Calculated properties

Q: What does DFT-r2SCAN give for Mo3Zn2N (P4132, cubic) (slab: large) (remark: +0.89 eV and +1.59 eV on other faces)?
A: The energy of carbon adsorption with the regularized-restored SCAN (r²SCAN) functional is 0.71 eV.

Task: estimate the DFT-r2SCAN result for He at an interstitial site in USc6C6 (R-3, rhombohedral).
Answer: binding energy for single-He insertion -1.12 eV, ΔV on adding one He atom 3.9 Å³ and total magnetic moment of the cell with one extra He atom relative to the pristine cell 0.00 Bohr magnetons

Task: estimate the DFT-r2SCAN result for RbLa2Te3 (P-3m1, trigonal).
Answer: V/N 38.7 Å^3/atom

Task: estimate the DFT-r2SCAN result for Li13InNb14O28 (P-3).
Answer: total magnetic moment per atom 0.00 μ_B/atom

Q: What does DFT-r2SCAN give for the neutral N vacancy in CuGa35N36 (P3m1, trigonal)?
A: The net magnetic moment of the vacancy supercell relative to the pristine supercell is 1 Bohr magnetons.

Task: estimate the DFT-r2SCAN result for Ta4W4CuHg (C2/m, monoclinic).
Answer: E_form 0.01 eV atom⁻¹

Q: What does r²SCAN+rVV10 give for the (201) surface of SrSn2Se5 (Pbam)?
A: The ionization potential (IP) is 5.73 eV.

Task: estimate the DFT-r2SCAN result for Y2Po3 (R-3m, rhombohedral).
Answer: bulk modulus B_0 19 GPa

Q: What does DFT-HSE06 give for Cs2SbOF5 (Cm, monoclinic)?
A: The computed minimum vertical gap between the valence and conduction bands is 5.06 eV and the computed band gap including spin-orbit coupling is 5.06 eV.

Q: What does r²SCAN+rVV10 give for Na4Mg2Sn6B9N9Se16 (P-6m2, hexagonal)?
A: The Wulff-averaged surface energy is 0.31 J/m², the fractional area of the dominant set of symmetry-equivalent faces on the Wulff polyhedron is 81 %, the flatness of the Wulff construction is 8.05 and the elongation of the crystal's equilibrium form is 1.

Task: estimate the DFT-r2SCAN result for Ni3Ir2P3 (I4/mmm).
Answer: bulk modulus B_0 191 GPa

Task: estimate the HSEsol result for KLiCu2Si4O12 (C2/m).
Answer: computed minimum vertical gap between the valence and conduction bands 2.99 eV, ρ_calc 3.40 g/cm^3 and ΔE vs. competing phases 60 meV atom⁻¹

Task: estimate the G0W0 from r²SCAN, before the exciton result for Ca2CdO3 (C2/m, monoclinic).
Answer: computed G0W0 band gap without excitonic effects 4.44 eV

Task: estimate the DFT-r2SCAN result for Fe12CN2 (C2/c).
Answer: total magnetic moment per atom 2.04 μ_B/atom

Task: estimate the DFT-HSE06 result for Rb2MgSnSe2S2 (P-421m, tetragonal).
Answer: computed minimum vertical gap between the valence and conduction bands 3.17 eV

Task: estimate the HSEsol result for Zn16Ge15BiSb31Se (P1).
Answer: V/N 27.9 Å^3/atom